Calculated properties

G0W0@ωB97X-D3(BJ)//ωB97X-D3(BJ) run on gaseous GeCl2(OMe), name: dichloro(methoxo)germanium (remark: not checked against measurements) finished: BE of occupied level 1 (levels counted from the highest, degeneracies grouped) = 9.4 eV, BE of occupied level 2 (levels counted from the highest, degeneracies grouped) = 11.3 eV, BE of occupied level 3 (levels counted from the highest, degeneracies grouped) = 11.6 eV, BE of occupied level 4 (levels counted from the highest, degeneracies grouped) = 11.9 eV, BE of occupied level 5 (levels counted from the highest, degeneracies grouped) = 11.9 eV, BE of occupied level 6 (levels counted from the highest, degeneracies grouped) = 12.1 eV
LC-ωPBE-D3(BJ)/SMD//B3LYP-D4 run on aqueous-phase scission of the zirconium–oxygen bond in Zr(OH)3-OZr(OH)3 (a molecular model for ZrO2) by H3PO4, 6 additional explicit water molecules, 1 M etchant, pathway in which the metal first binds the incoming group (remark: this method missed its lab check; the metal has fewer neighbors than in many solids, so may react far more easily than its film; the metal may hold too few waters; ωB97M-V's barriers on metals are below measured ones; forms with a further bridge, which can be much lower, were left out) finished: maximum Gibbs energy rise from the reactants or any on- or off-path minimum to a later transition state at 25 °C = 56.2 kJ/mol, per-bond log10 TST rate (rate in s⁻¹) for 1 M etchant at T = 25 °C = 3.0